DFT results

[r2SCAN+SOC] MnPd4Sb [C2/m, no. 12]: orbital magnetic moment of manganese with spins along the b axis = 0.020 μB, orbital magnetic moment of manganese with spins along [0.88 0 1] = 0.012 μB
[r2SCAN with HSE06 band edges] Ca3HfN6Zr2 [C2/m, no. 12], niobium substitutional on zirconium (Nb_Zr), in the growth that favours it most (remark: further charges may be stable): defect formation energy of the +1 charge state for E_F at the valence band edge = -1.43 eV, defect formation energy of the 0 charge state for E_F at the valence band edge = -0.01 eV
[r2SCAN+SOC] Fe2Hf2Ti3 [C2/m, no. 12]: magnetocrystalline anisotropy K = 0.18 MJ/m³, magnetocrystalline energy = 0.065 meV per magnetic atom
[r2SCAN+SOC] CrPt8Rh2 [C2/m, no. 12]: magnetocrystalline anisotropy K = 0.46 MJ/m³, magnetocrystalline energy = 0.47 meV per magnetic atom
[r2SCAN] Ni3AuGa2 [P4/mmm]: electric field gradient V_zz at Au = 1.79 ×10²¹ V/m², gold electric field gradient (EFG) asymmetry parameter = 0.00, unsigned quadrupole coupling constant (QCC) of Au = 23.6 MHz, Au NQR frequency ν_NQR (highest line) = 11.8 MHz
[r2SCAN+rVV10] sulvanite-type Cu3TaTe4(100) grown on monoclinic Ga2O3(100): W_sep = 0.43 J/m2
[r2SCAN] Mg2O6RuZn [R3, no. 146]: √⟨u_c²⟩ of O at 298 K = 0.083 Å, rms thermal displacement of O atoms normal to the c axis at 298 K = 0.079 Å
[r2SCAN+U] CoO7P2 [P21, no. 4]: B_0 = 82 GPa
[r2SCAN+rVV10] cubic Cu3TaSe4(110) grown on cubic ZnGa2O4(110): W_sep = 1.05 J/m2, interfacial dipole shift = 1.58 eV
[HSE06+SOC] CuLa4LiO8 [Cmmm, no. 65], free holes: Seebeck coefficient at 900 K and a carrier concentration of 1e+18 cm⁻³ = 794 μV K⁻¹, Seebeck coefficient at 900 K and a carrier concentration of 1e+19 cm⁻³ = 596 μV K⁻¹, Seebeck coefficient at 900 K and a carrier concentration of 1e+20 cm⁻³ = 398 μV K⁻¹, Seebeck coefficient at 900 K and a carrier concentration of 1e+21 cm⁻³ = 204 μV K⁻¹
[HSE06+SOC] AlCa3N3 [P21/c, no. 14], electron carriers: maximum power factor per unit relaxation time (PF/τ) for Seebeck magnitudes ≥ 100 μV/K at 600 K = 8.7 ×10¹⁰ W/(m K² s), maximum power factor per unit relaxation time (PF/τ) for Seebeck magnitudes ≥ 100 μV/K at 900 K = 22 ×10¹⁰ W/(m K² s)
[r2SCAN] AuTi [P4/mmm, no. 123]: electric field gradient V_zz at Au = -19.7 ×10²¹ V/m², gold electric field gradient (EFG) asymmetry parameter = 0.00
[r2SCAN with HSE06 band edges] LiO3Ta [Pnma, no. 62], vacancy on the lithium sublattice (V_Li), in the growth that favours it most (remark: further charges may be stable): defect formation energy of the +1 charge state for E_F at the valence band edge = 2.04 eV, defect formation energy of the -1 charge state for E_F at the valence band edge = 3.03 eV
[r2SCAN+SOC] Sb2SnTe4 [R-3m, no. 166], free holes (remark: The undoped crystal's own electrons and holes change the coefficient by 10 μV/K or more up to 10¹⁸ per cm³ at 300 K, up to 10¹⁹ at 600 K and up to 10²⁰ at 900 K, and the second set's often at heavier doping and lower temperature too. Those values hang on the gap, and on giving electrons and holes the same relaxation time. r2SCAN usually makes a gap too narrow. HSE06 gives these bands a gap of 0.12 eV): Seebeck coefficient at 900 K and a carrier concentration of 1e+18 cm⁻³ = 84 μV K⁻¹, Seebeck coefficient at 900 K and a carrier concentration of 1e+19 cm⁻³ = 126 μV K⁻¹, Seebeck coefficient at 900 K and a carrier concentration of 1e+20 cm⁻³ = 222 μV K⁻¹, Seebeck coefficient at 900 K and a carrier concentration of 1e+21 cm⁻³ = 99 μV K⁻¹
[HSE06] cubic diamond (C), defect pair of a substitutional phosphorus dopant and a substitutional phosphorus dopant (P_C–P_C) (remark: P_C–P_C(0) is lower with its parts further apart; P_C–P_C(-1) is lower with its parts further apart): acceptor ionization energy (0/1-) = 4.97 eV, E_CBM - E(0/1-) = 0.33 eV
[r2SCAN with HSE06 band edges] double perovskite La2O6PtZn, zirconium substitutional on lanthanum (Zr_La) (remark: further charges may be stable): emission bandwidth at room temperature for hole capture by a center of charge -1 = 0.60 eV